Computed values

Q: What does transition-state theory on rev-vdW-DF2//r2SCAN+rVV10 give for the reaction Mo(MeCp)(CO)2(NO) → O* + C8H7MoNO2* (Mo(MeCp)(CO)2(NO) = dicarbonyl(methylcyclopentadienyl)(nitrosyl)molybdenum) on bare Mo(110) (1.12 nm² cell, gas at 10 Pa) (remark: this method missed its lab check on sticking probabilities; the adsorbed molecule has a nearly broken bond)?
A: The log10(r_net / s⁻¹) per site at 150 °C, competing reactions neglected is 4.2, the log10(r_net / s⁻¹) per site at 250 °C, competing reactions neglected is 4.2, the log10(r_net / s⁻¹) per site at 350 °C, competing reactions neglected is 4.1 and the log10(r_net / s⁻¹) per site at 450 °C, competing reactions neglected is 4.1.

Q: What does transition-state theory on r2SCAN+rVV10 give for the reaction HfCp(NMe2)3 → C11H22HfN3* + H* (by C-H scission; HfCp(NMe2)3 = (cyclopentadienyl)tris(dimethylamido)hafnium) on pristine Co(0001) (0.84 nm² surface unit cell, gas-phase pressure of 10 Pa) (remark: this method missed its lab check on sticking probabilities; assumes that the H is carried off; crowded by its periodic images)?
A: The log10(r_net / s⁻¹) per site at 150 °C, competing reactions neglected is 4.1, the log10(r_net / s⁻¹) per site at 250 °C, competing reactions neglected is 4.1, the log10(r_net / s⁻¹) per site at 350 °C, competing reactions neglected is 4.0 and the log10(r_net / s⁻¹) per site at 450 °C, competing reactions neglected is 4.0.

Task: estimate the transition-state theory on r2SCAN+rVV10 result for the reaction MoCl5 → MoCl5* (between the inhibitors) at a full inhibitor layer of hexanethiol (bound by HexSH → C6H13S* + ½ H2; 6.1 per nm²), less one molecule per cell, on bare W(110) (1.48 nm² cell, gas at 10 Pa) (remark: not checked against measurements; each molecule is taken to wait as the bound ion; from a constrained structure, not a true saddle; the adsorbed precursor is ionized, so this holds only at about one per cell; the inhibitors move aside, over an unknown barrier; the reference layer relaxed to a lower form; the top may be a constrained point on the way into the layer; with estimated vibrations).
Answer: log10(r_net / s⁻¹) per site at 250 °C, competing reactions neglected 1.3, log10(r_net / s⁻¹) per site at 400 °C, competing reactions neglected 3.2 and log10(r_net / s⁻¹) per site at 550 °C, competing reactions neglected 2.6

Task: estimate the transition-state theory on rev-vdW-DF2//r2SCAN+rVV10 result for the reaction MoO2Cl2 → MoOCl2* + O* at a full inhibitor layer of 3-hexyne (bound by hexyne → C6H9* + ½ H2; 3.2 per nm²), less one molecule per cell, on pristine Ru(0001) (1.57 nm² surface unit cell, gas-phase pressure of 10 Pa) (remark: not checked against measurements; from a constrained structure, not a true saddle; the product can fall back, so it assumes a further step that takes 1 s; with estimated vibrations).
Answer: log10(r_net / s⁻¹) per site at 250 °C, competing reactions neglected -4.6, log10(r_net / s⁻¹) per site at 400 °C, competing reactions neglected -6.6 and log10(r_net / s⁻¹) per site at 550 °C, competing reactions neglected -7.8

Task: estimate the transition-state theory on optB88-vdW//r2SCAN+rVV10 result for the reaction [CH3O3S]* + Mo(CO)6 → [CH3O3S]Mo(CO)5* + CO at a full inhibitor layer of methanesulfonic acid (bound by MeSO3H + OH* → CH3SO3* + H2O; 3.4 per nm²), less one molecule per cell, on amorphous SiO2 with 4.1 OH per nm² (1.45 nm² cell, gas at 10 Pa) (remark: not checked against measurements; one patch of a glass that a learned potential made; the slab has a lower form; with estimated vibrations).
Answer: log10(r_net / s⁻¹) per site at 150 °C, competing reactions neglected -6.6, log10(r_net / s⁻¹) per site at 250 °C, competing reactions neglected -5.1 and log10(r_net / s⁻¹) per site at 350 °C, competing reactions neglected -4.1

Q: What does transition-state theory on HSE06-D3(BJ)//r2SCAN+rVV10 give for the reaction O-H* + HfCp(OMe)3 → O-Hf(OMe)3* + CpH (HfCp(OMe)3 = (cyclopentadienyl)trimethoxohafnium) on a-TiO2 (4.1 OH/nm²) (1.46 nm² surface unit cell, gas-phase pressure of 10 Pa) (remark: r2SCAN+rVV10 missed its lab check on sticking probabilities; a higher saddle may lie on the way; one patch of a glass that a learned potential made; with estimated vibrations)?
A: The log10(r_net / s⁻¹) per site at 150 °C, competing reactions neglected is 1.8, the log10(r_net / s⁻¹) per site at 250 °C, competing reactions neglected is 3.6, the log10(r_net / s⁻¹) per site at 350 °C, competing reactions neglected is 2.6 and the log10(r_net / s⁻¹) per site at 450 °C, competing reactions neglected is 1.3.

Q: What does transition-state theory on HSE06-D3(BJ)//r2SCAN+rVV10 give for the reaction [C2H5O]* + HfCl4 → Cl* + [C2H5O]HfCl3 at a full inhibitor layer of ethanol (bound by EtOH + OH* → C2H5O* + H2O; 5.4 per nm²), less one molecule per cell, on amorphous Al2O3 with 7.2 OH per nm² (1.11 nm² cell, gas at 10 Pa) (remark: not checked against measurements; from a constrained structure, not a true saddle; one patch of a glass that a learned potential made; the products lie above the transition state; the slab has a lower form; with estimated vibrations)?
A: The log10(r_net / s⁻¹) per site at 150 °C, competing reactions neglected is -0.8, the log10(r_net / s⁻¹) per site at 250 °C, competing reactions neglected is 2.0 and the log10(r_net / s⁻¹) per site at 350 °C, competing reactions neglected is 2.7.

Task: estimate the transition-state theory on ωB97M-V//r2SCAN+rVV10 result for the reaction Hf(NMe2)4 → HfC8H24N4(H)* (in which the surface's O-H bond parts, with what it took from the surface in brackets; Hf(NMe2)4 = tetrakis(dimethylamido)hafnium) at a full inhibitor layer of 3-hexyne (bound by hexyne + H* → C6H11*; 2.5 per nm²), less one molecule per cell, on a-HfO2 (6.7 OH/nm²) (1.19 nm² surface unit cell, gas-phase pressure of 10 Pa) (remark: not checked against measurements; an unconfirmed saddle; one patch of a glass that a learned potential made; the product can fall back, so it assumes a further step that takes 1 s; with estimated vibrations).
Answer: log10(r_net / s⁻¹) per site at 150 °C, competing reactions neglected 0.1, log10(r_net / s⁻¹) per site at 250 °C, competing reactions neglected -3.9 and log10(r_net / s⁻¹) per site at 350 °C, competing reactions neglected -6.6

Q: What does transition-state theory on r2SCAN+rVV10 give for the reaction MoCl5 → MoCl4* + Cl* at a full inhibitor layer of butylamine (bound by BuNH2 → C4H10N* + ½ H2; 5.6 per nm²) on TiN (100), bare (1.78 nm² surface unit cell, gas-phase pressure of 10 Pa) (remark: not checked against measurements; a product has no bond to the surface, and might desorb; from a constrained structure, not a true saddle; the adsorbed precursor is ionized, so this holds only at about one per cell; the product can fall back, so it assumes a further step that takes 1 s; with estimated vibrations)?
A: The log10(r_net / s⁻¹) per site at 250 °C, competing reactions neglected is 1.6, the log10(r_net / s⁻¹) per site at 400 °C, competing reactions neglected is -1.0 and the log10(r_net / s⁻¹) per site at 550 °C, competing reactions neglected is -3.5.

Q: What does transition-state theory on ωB97M-V//r2SCAN+rVV10 give for the reaction Si-H* + SiH3Cl → Si-SiH2Cl* + H2 on Si(110) slab with one H adsorbed on each Si atom of the top layer (1.25 nm² surface unit cell, gas-phase pressure of 10 Pa) (remark: r2SCAN+rVV10 missed its lab check on sticking probabilities; with estimated vibrations)?
A: The log10(r_net / s⁻¹) per site at 150 °C, competing reactions neglected is -26.2, the log10(r_net / s⁻¹) per site at 250 °C, competing reactions neglected is -20.9, the log10(r_net / s⁻¹) per site at 350 °C, competing reactions neglected is -17.4 and the log10(r_net / s⁻¹) per site at 450 °C, competing reactions neglected is -14.8.

Task: estimate the transition-state theory on HSE06-D3(BJ)//r2SCAN+rVV10 result for the reaction [C5H7O2]* + Hf(OtBu)4 → OtBu* + [C5H7O2]Hf(OtBu)3 (Hf(OtBu)4 = tetrakis(tert-butoxo)hafnium) at a full inhibitor layer of acetylacetone (enol) (bound by Hacac + NH2* → C5H7O2* + NH3; 3.4 per nm²), less one molecule per cell, on amorphous Si3N4 with surface densities of 4.3 NH2 and 4.3 NH per nm² (1.16 nm² surface unit cell, gas-phase pressure of 10 Pa) (remark: not checked against measurements; crowded by its periodic images; from a constrained structure, not a true saddle; its edge-sharing tetrahedra may be unusually reactive; one patch of a glass that a learned potential made; the final products' energy is unknown; the slab has a lower form; with estimated vibrations).
Answer: log10(r_net / s⁻¹) per site at 150 °C, competing reactions neglected -54.8, log10(r_net / s⁻¹) per site at 250 °C, competing reactions neglected -45.7 and log10(r_net / s⁻¹) per site at 350 °C, competing reactions neglected -39.5

Q: What does transition-state theory on rev-vdW-DF2//r2SCAN+rVV10 give for the reaction [C4H9S]* + TaCl5 → Cl* + [C4H9S]TaCl4 at a full inhibitor layer of butanethiol (bound by BuSH → C4H9S* + ½ H2; 6.1 per nm²) on pristine Cu(111) (1.48 nm² surface unit cell, gas-phase pressure of 10 Pa) (remark: not checked against measurements; from a constrained structure, not a true saddle; the final products' energy is unknown; the top may be a constrained point on the way into the layer; with estimated vibrations)?
A: The log10(r_net / s⁻¹) per site at 250 °C, competing reactions neglected is -42.0, the log10(r_net / s⁻¹) per site at 400 °C, competing reactions neglected is -32.7 and the log10(r_net / s⁻¹) per site at 550 °C, competing reactions neglected is -26.7.

Task: estimate the transition-state theory on HSE06-D3(BJ)//r2SCAN+rVV10 result for the reaction NH2* + AcOH → OAc* + NH3 (AcOH = acetic acid) on AlN(0001), with NH2 on three in four of the top Al atoms and NH3 on the rest (1.00 nm² cell, gas at 10 Pa) (remark: r2SCAN+rVV10 missed its lab check on sticking probabilities; a lower path may exist; the polar slab has an unscreened field; with estimated vibrations).
Answer: log10(r_net / s⁻¹) per site at 150 °C, competing reactions neglected -27.9, log10(r_net / s⁻¹) per site at 250 °C, competing reactions neglected -22.6, log10(r_net / s⁻¹) per site at 350 °C, competing reactions neglected -19.0 and log10(r_net / s⁻¹) per site at 450 °C, competing reactions neglected -16.4